Calculated properties

compound  system  method  remark  dilute-gas permeability at 25 °C (log10 of the value in mol/(m s Pa), median of 5 cells)
low-density amorphous SiO₂ network  one Cl2 molecule  transition-state theory on r2SCAN+rVV10  not checked against measurements; the glass is a bond-switching model; may hold only below about 10^3 Pa; uncertain by an order of magnitude or more; a real film may be far more permeable  -14.5